{"formula": "ZnGaInO4", "sg": "#10", "case": "complex of a F interstitial defect and a F interstitial defect (F_i–F_i), Ga and Zn ordered in rows, charge -1, spin 1/2, about Cs symmetry, nucleus: Zn with 6 O at 2.00 to 2.29 Å, 2.24 Å from the atom with the most spin", "xc": "HSE06", "remark": "this charge is never the stable one; the sign means little, as η is near 1", "⁶⁷Zn quadrupolar coupling constant CQ [MHz]": -7.52, "EFG asymmetry (Vxx − Vyy)/Vzz": 0.93}